Cs2CdZnCl6 (No. 225) by r²SCAN+rVV10 -> computed band gap 2.37 eV
divanadium phosphide (No. 62) by PBE -> computed band gap 0.00 eV
Rb2NaP (No. 194) by r²SCAN+rVV10 -> computed band gap 0.65 eV
Mg3NF3 (Pm-3m) by HSE06 -> computed band gap 5.36 eV